Calculated properties

compound & space group & case & method & remark & result \\
\hline
gallium nitride & P6$_{3}$mc, No. 186 & Te_N at the (0001) extrinsic stacking fault, in the q = +1 charge state & PBEsol on r2SCAN geometries & not checked against measurements & dopant segregation energy at the site closest to the fault plane, taken from the side of the polar fault with the lower dopant energy, negative values meaning segregation is favored 0.155 eV; dopant segregation energy at the most favorable site near the fault, taken from the side of the polar fault with the lower dopant energy, negative values meaning segregation is favored -0.027 eV \\
I_Nb defect 1.2 Å beneath the Si-terminated (10-12) surface of NbSi$_{2}$ & - & I does not stay on-site when relaxed & BEEF-vdW on rescaled rev-vdW-DF2 geometries & the same calculation in rev-vdW-DF2 missed its lab check on pure metals; a host atom moved far off its site; reference state: a host atom moved far off its site & energy change on moving the impurity to this site from an equivalent site 4.1 Å below the surface -5.14 eV \\